Computed values

rhombohedral Ca₄Au₂Ge (0001) surface in R3̄m, no. 166, 16.5 Å thick; HSE (remark: doubtful: it includes the strain energy of another functional's geometry); surface energy per unit area 0.49 J m-2
Ag2Sn in I4/mmm, (100) surface, 7.3 Å film; PET-OMat-S (machine-learned potential); surface energy per unit area 0.62 J m-2
211 MAX phase Ta₂AlC (101̄0) surface, 13.3 Å thick; GGA-PBEsol; surface energy per unit area 3.29 J m-2
orthorhombic InGa₂AsSb₂ (100) surface in Imm2, no. 44, 8.6 Å thick; HISS (remark: doubtful: it includes the strain energy of another functional's geometry); surface energy per unit area 0.58 J m-2